DFT results

| formula | space group | case | functional | remark | result |
|---|---|---|---|---|---|
| Magnéli phase Ti$_6$O$_{11}$ | P$\bar{1}$ | bismuth replacing titanium (site 5 of 6), 1 of 12 replaced | BEEF-vdW | - | DOS near E$_F$ (about ±0.4 eV) 0.452 states/eV per atom; electron spin polarization in an energy window around E$_F$ 37.14 %; total spin moment m$_s$ of the cell 2.942 Bohr magnetons; largest on-site spin moment 0.541 Bohr magnetons |
| C3A (Ca$_3$Al$_2$O$_6$) | I4/mmm | phosphorus replacing oxygen (next to 1 Al), 1 of 30 replaced | HSE | doubtful: it includes the strain energy of another functional's geometry | substitution energy 7.60 eV |
| AgCrTiS$_4$ | P2/m | neutral native chromium interstitial, 28-atom simulation cell, with respect to the elemental phases | r²SCAN | - | formation energy E$_f$ -0.05 eV |
| TaVO$_5$ | P4/n | (1 0 0)-oriented surface, film thickness 3.4 Å | WC | doubtful: the cell's symmetry or starting geometry may have kept it from a lower structure | conduction band minimum below the vacuum level 6.00 eV |
| Co5NiS8 | F-43m | - | HSE | doubtful: the cells may be in different spin or electronic states, so their differences needn't come from the stated change | DOS near E$_F$ (about ±0.4 eV) 0.416 states/eV per atom |
| V$_2$MoAl | P4$_2$/mmc | rhenium replacing molybdenum, 1 of 8 replaced | r2SCAN+rVV10 | - | DOS near E$_F$ (about ±0.4 eV) 1.065 states/eV per atom |
| Ir$_8$In | I4/mmm | (1 0 0)-oriented surface, film thickness 8.2 Å | r2SCAN+SOC | doubtful: it includes the strain energy of another functional's geometry | surface energy γ 2.92 J m-2 |
| Ir2RhGa4 | I4/mmm | neutral H interstitial, 28-atom cell | GGA-PBEsol | - | DOS near E$_F$ (about ±0.4 eV) 0.425 states/eV per atom |
| Ba$_4$Ga$_3$Ge | Pmm2 | - | r²SCAN | - | DOS near E$_F$ (about ±0.4 eV) 0.804 states/eV per atom |
| ScNiC$_2$ | - | thin (100)-oriented layer, ~8 Å thick, outermost Ni replaced by Cu | DFT-LDA | - | theoretical E$_{gap}$ 0.00 eV |
| La3YGa4 | P4/mmm | neutral Y vacancy, 32-atom cell, from the pure elements | HSE | doubtful: it includes the strain energy of another functional's geometry | formation energy E$_f$ 2.38 eV |
| YSc$_5$S$_6$ | C2/m | - | AM05 | - | theoretical E$_{gap}$ 0.00 eV |
| Li$_4$SnO$_4$ | Cmcm | - | GGA-PBEsol | - | theoretical E$_{gap}$ 2.72 eV |
| HgBi2 | P-3m1 | (10-10) surface, 11.7 Å film | HISS+SOC | - | E$_{vac}$ − E$_F$ 4.18 eV |
| IrWO$_5$ | Amm2 | fluorine replacing oxygen (next to 2 Ir and 1 W), 1 of 20 replaced | r²SCAN | - | DOS near E$_F$ (about ±0.4 eV) 0.289 states/eV per atom |
| Sc2Pd2Pb | P4/mbm | neutral N interstitial, 30-atom cell | vdW-DF-C09 | - | DOS near E$_F$ (about ±0.4 eV) 0.545 states/eV per atom |